Computed values

formula, system, theory, remark, standard Gibbs energy change at 25 °C [kJ/mol]
"aqueous conversion of [Cu(C6H5O7)(H2O)3]⁻ (octahedral, doublet, ligand bound by 1 alcohol OH and 2 carboxyl O, protonated at coordinated alcohol O) to [Cu(C6H5O7)(H2O)2]⁻ (square pyramidal, doublet, ligand bound by 1 alcohol OH and 2 carboxyl O, protonated at coordinated alcohol O)", "balanced by liquid water; ligand, in any protonation state: citrate", PBE0-D3(BJ)/SMD//B3LYP-D4 with no outer waters, not checked against measurements, -4.8
"aqueous conversion of [BiCl4(H2O)2]⁻ (octahedral, singlet) to [BiCl4(H2O)]⁻ (square pyramidal, singlet)", balanced with H2O(l), PBE0-D3(BJ)/SMD//B3LYP-D4 with no outer waters, not checked against measurements, -7.0
"aqueous conversion of [Cd(NH2OH)(H2O)5]²⁺ (octahedral, singlet, ligand bound by 1 amine N, protonated at O on N) to [Cd(NH2OH)(H2O)6]²⁺ (capped trigonal prismatic, singlet, ligand bound by 1 amine N, protonated at O on N)", "balanced by liquid water; ligand, in any protonation state: hydroxylamine", ωB97M-V/SMD//B3LYP-D4 with 12 explicit outer waters and a learned potential's vibrations, not checked against measurements; unsure by about 10 kJ/mol, 17.0
"aqueous conversion of [AsCl3(H2O)] (seesaw, singlet) to [AsCl3(H2O)2] (square pyramidal, singlet)", balanced with H2O(l), ωB97M-V/SMD//B3LYP-D4 with 12 explicit outer waters and a learned potential's vibrations, not checked against measurements; unsure by about 10 kJ/mol, 6.0
"the aqueous conversion of [Cu(C3H3O4)(H2O)2] (distorted T-shaped, singlet, ligand bound by 1 carboxyl O, protonated at carboxyl O) to [Cu(C3H3O4)(H2O)] (linear, singlet, ligand bound by 1 carboxyl O, protonated at carboxyl O)", "balanced by liquid water; ligand, in any protonation state: malonate", r2SCAN-D4/SMD//B3LYP-D4 with no outer waters, not checked against measurements, -0.6
"aqueous conversion of [Hf(HO2)(OH)3(H2O)2] (distorted pentagonal bipyramidal, singlet, ligand bound by 1 O and 1 OH, protonated at coordinated O) to [Hf(HO2)(OH)3(H2O)] (octahedral, singlet, ligand bound by 1 O and 1 OH, protonated at coordinated O)", "balanced by liquid water; ligand, in any protonation state: peroxide", PBE0-D3(BJ)/SMD//B3LYP-D4 with no outer waters, not checked against measurements, -5.4
"aqueous conversion of [Mn(NH3)3(H2O)3]²⁺ (octahedral, sextet) to [Mn(NH3)3(H2O)2]²⁺ (trigonal bipyramidal, sextet)", balanced with H2O(l), r2SCAN-D4/SMD//B3LYP-D4 with no outer waters, not checked against measurements, 10.6
"the aqueous conversion of [Cu(C3H3NS)(H2O)3]⁺ (distorted tetrahedral, singlet, ligand bound by 1 ring N) to [Cu(C3H3NS)(H2O)]⁺ (linear, singlet, ligand bound by 1 ring N)", "balanced by liquid water; ligand, in any protonation state: thiazole", LC-ωPBE-D3(BJ)/SMD//B3LYP-D4 with no outer waters, not checked against measurements, -17.6
"aqueous conversion of C3H4O4 (singlet, protonated at carboxyl O ×2) to C3H4O4 (singlet, closed by a hydrogen bond from an acidic OH to another of its oxygens, protonated at carboxyl O ×2)", "ligand, in any protonation state: malonate", ωB97M-V/SMD//B3LYP-D4 with 12 explicit outer waters and a learned potential's vibrations, not checked against measurements; unsure by about 10 kJ/mol, 7.0
"the aqueous conversion of [Y(C2H4NO2)(H2O)6]²⁺ (dodecahedral, singlet, ligand bound by 1 amine N and 1 carboxyl O) to [Y(C2H4NO2)(H2O)7]²⁺ (capped square antiprismatic, singlet, ligand bound by 1 amine N and 1 carboxyl O)", "balanced by liquid water; ligand, in any protonation state: glycinate", ωB97M-V/SMD//B3LYP-D4 with no outer waters, not checked against measurements, 15.8
"aqueous conversion of [Hf(SO4)(OH)2(H2O)3] (distorted octahedral, singlet, ligand bound by 1 sulfuryl O) to [Hf(SO4)(OH)2(H2O)2] (octahedral, singlet, ligand bound by 2 sulfuryl O)", "balanced by liquid water; ligand, in any protonation state: sulfate", ωB97M-V/SMD//B3LYP-D4 with no outer waters, not checked against measurements, 5.3
"aqueous conversion of [Zn(C3H4N2)2(H2O)4]²⁺ (octahedral, singlet, ligand bound by 2 ring N, protonated at ring N ×2) to [Zn(C3H4N2)2(H2O)2]²⁺ (tetrahedral, singlet, ligand bound by 2 ring N, protonated at ring N ×2)", "balanced by liquid water; ligand, in any protonation state: pyrazole", ωB97M-V/SMD//B3LYP-D4 with no outer waters, not checked against measurements, 9.8
"aqueous conversion of [SnCl(H2O)3]⁺ (seesaw, singlet) to [SnCl(H2O)2]⁺ (trigonal pyramidal, singlet)", balanced with H2O(l), LC-ωPBE-D3(BJ)/SMD//B3LYP-D4 with no outer waters, not checked against measurements, 2.5
"aqueous conversion of [Nb(O2)3(H2O)]⁻ (roughly capped octahedral, singlet, ligand bound by 6 O) to [Nb(O2)3(H2O)2]⁻ (dodecahedral, singlet, ligand bound by 6 O)", "balanced by liquid water; ligand, in any protonation state: peroxide", LC-ωPBE-D3(BJ)/SMD//B3LYP-D4 with no outer waters, not checked against measurements, 11.3
"aqueous conversion of [GeF2(OH)2(H2O)2] (octahedral, singlet) to [GeF2(OH)2] (tetrahedral, singlet)", balanced with H2O(l), ωB97M-V/SMD//B3LYP-D4 with no outer waters, not checked against measurements, -13.9
"the aqueous conversion of [Ni(C2H7O7P2)(H2O)5]⁺ (octahedral, triplet, ligand bound by 1 phosphoryl O, protonated at alcohol O and phosphoryl O ×3) to [Ni(C2H7O7P2)(H2O)4]⁺ (octahedral, triplet, ligand bound by 2 phosphoryl O, protonated at alcohol O and phosphoryl O ×3)", "balanced by liquid water; ligand, in any protonation state: 1-hydroxyethane-1,1-diphosphonate", ωB97M-V/SMD//B3LYP-D4 with no outer waters, not checked against measurements, -8.3
"[SnF3(OH)2(H2O)]⁻(aq) → [SnF3(OH)2]⁻(aq) step (octahedral → TBP, both in the singlet state)", balanced with H2O(l), r2SCAN-D4/SMD//B3LYP-D4 with no outer waters, not checked against measurements, 16.6
"aqueous conversion of [Ru(C6H5O7)(H2O)3] (octahedral, doublet, ligand bound by 1 alcohol O and 2 carboxyl O, protonated at carboxyl O) to [Ru(C6H5O7)(H2O)4] (octahedral, doublet, ligand bound by 1 alcohol O and 1 carboxyl O, protonated at carboxyl O)", "balanced by liquid water; ligand, in any protonation state: citrate", PBE0-D3(BJ)/SMD//B3LYP-D4 with no outer waters, not checked against measurements, 31.8
"the aqueous conversion of [Ga(C2H4NO2)(OH)(H2O)3]⁺ (octahedral, singlet, ligand bound by 1 amine N and 1 carboxyl O) to [Ga(C2H4NO2)(OH)(H2O)2]⁺ (trigonal bipyramidal, singlet, ligand bound by 1 amine N and 1 carboxyl O)", "balanced by liquid water; ligand, in any protonation state: glycinate", ωB97M-V/SMD//B3LYP-D4 with no outer waters, not checked against measurements, 16.4
"aqueous conversion of [Sb(OH)2(H2O)2]⁺ (seesaw, singlet) to [Sb(OH)2(H2O)]⁺ (trigonal pyramidal, singlet)", balanced with H2O(l), PBE0-D3(BJ)/SMD//B3LYP-D4 with no outer waters, not checked against measurements, 12.2
"aqueous conversion of [VOF3(H2O)]⁻ (distorted trigonal bipyramidal, doublet) to [VOF3(H2O)2]⁻ (octahedral, doublet)", balanced with H2O(l), PBE0-D3(BJ)/SMD//B3LYP-D4 with no outer waters, not checked against measurements, 17.9
"aqueous conversion of [Ga(H2PO4)(OH)(H2O)4]⁺ (octahedral, singlet, ligand bound by 1 phosphoryl O, protonated at phosphoryl O ×2) to [Ga(HPO4)(H2O)4]⁺ (octahedral, singlet, ligand bound by 2 phosphoryl O, protonated at phosphoryl O)", "balanced by liquid water; ligand, in any protonation state: phosphate", LC-ωPBE-D3(BJ)/SMD//B3LYP-D4 with no outer waters, not checked against measurements, 16.7
"aqueous conversion of [CeF(OH)(H2O)6]²⁺ (square antiprismatic, singlet) to [CeF(OH)(H2O)5]²⁺ (capped trigonal prismatic, singlet)", balanced with H2O(l), LC-ωPBE-D3(BJ)/SMD//B3LYP-D4 with no outer waters, not checked against measurements, -6.0
"the aqueous conversion of [Zr(CH4N2O)(OH)4(H2O)] (distorted octahedral, singlet, ligand bound by 1 carbonyl O) to [Zr(CH4N2O)(OH)4] (trigonal bipyramidal, singlet, ligand bound by 1 carbonyl O)", "balanced by liquid water; ligand, in any protonation state: urea", LC-ωPBE-D3(BJ)/SMD//B3LYP-D4 with no outer waters, not checked against measurements, 5.9
"aqueous conversion of [Ga(C3H2O4)2(H2O)2]⁻ (octahedral, singlet, ligand bound by 4 carboxyl O) to [Ga(C3H2O4)2(H2O)]⁻ (trigonal bipyramidal, singlet, ligand bound by 4 carboxyl O)", "balanced by liquid water; ligand, in any protonation state: malonate", ωB97M-V/SMD//B3LYP-D4 with no outer waters, not checked against measurements, 15.9
"aqueous conversion of [Cu(OH)3(H2O)]⁻ (square planar, doublet) to [Cu(OH)3]⁻ (T-shaped, doublet)", balanced with H2O(l), ωB97M-V/SMD//B3LYP-D4 with no outer waters, not checked against measurements, 1.7
"aqueous conversion of [Cu(C6H6O7)(H2O)3] (octahedral, doublet, ligand bound by 1 alcohol OH and 2 carboxyl O, protonated at carboxyl O and coordinated alcohol O) to [Cu(C6H6O7)(H2O)2] (square pyramidal, doublet, ligand bound by 1 alcohol OH and 2 carboxyl O, protonated at carboxyl O and coordinated alcohol O)", "balanced by liquid water; ligand, in any protonation state: citrate", LC-ωPBE-D3(BJ)/SMD//B3LYP-D4 with no outer waters, not checked against measurements, -8.5
"aqueous conversion of [Cu(C2H4NO2)(H2O)3]⁺ (square pyramidal, doublet, ligand bound by 1 O on N and 1 carbonyl O, protonated at amide N) to [Cu(C2H4NO2)(H2O)4]⁺ (octahedral, doublet, ligand bound by 1 O on N and 1 carbonyl O, protonated at amide N)", "balanced by liquid water; ligand, in any protonation state: acetohydroxamate", PBE0-D3(BJ)/SMD//B3LYP-D4 with no outer waters, not checked against measurements, 8.6
"aqueous conversion of [Fe(NH2OH)(H2O)5]³⁺ (octahedral, sextet, ligand bound by 1 O on N, protonated at amine N) to [Fe(NH2OH)(H2O)6]³⁺ (capped octahedral, sextet, ligand bound by 1 O on N, protonated at amine N)", "balanced by liquid water; ligand, in any protonation state: hydroxylamine", ωB97M-V/SMD//B3LYP-D4 with no outer waters, not checked against measurements, 42.2
"aqueous conversion of [La(C3H2O4)(H2O)8]⁺ (capped square antiprismatic, singlet, ligand bound by 1 carboxyl O) to [La(C3H2O4)(H2O)7]⁺ (square antiprismatic, singlet, ligand bound by 1 carboxyl O)", "balanced by liquid water; ligand, in any protonation state: malonate", r2SCAN-D4/SMD//B3LYP-D4 with no outer waters, not checked against measurements, -2.7
"aqueous conversion of [Sr(C2H4NO2)(H2O)7]⁺ (dodecahedral, singlet, ligand bound by 1 carboxyl O) to [Sr(C2H4NO2)(H2O)5]⁺ (pentagonal bipyramidal, singlet, ligand bound by 1 amine N and 1 carboxyl O)", "balanced by liquid water; ligand, in any protonation state: glycinate", r2SCAN-D4/SMD//B3LYP-D4 with no outer waters, not checked against measurements, 14.4
"the aqueous conversion of [Ta(C3H2O4)(OH)3(H2O)] (distorted octahedral, singlet, ligand bound by 2 carboxyl O) to [Ta(C3H3O4)(OH)4(H2O)] (octahedral, singlet, ligand bound by 1 carboxyl O, protonated at carboxyl O)", "balanced by liquid water; ligand, in any protonation state: malonate", r2SCAN-D4/SMD//B3LYP-D4 with no outer waters, not checked against measurements, 8.4